Computed values

According to DFT (r2SCAN), Ta3Rh5 in Cmmm has a longest Rh–X distance (X = first-shell neighbor) of 2.885 angstrom.